1. InGaO3 (space group R-3), (10-11) surface, 8.6 Å film: DFT-PBEsol surface energy 1.65 J/m²
2. CaLaCd2 (space group Fm-3m): PET-OMAD-S (machine-learned potential) volume 28.2 Å³ per atom